crystal  symmetry  method  remark  energy of mixing from Ti4Mn3Pd and Ti4Fe3Pd in the P4/mmm structure [meV/atom]
Pd2Fe5MnTi8  I4/mmm, No. 139  DFT-r2SCAN  doubtful: it includes the strain energy of another functional's geometry  -0.195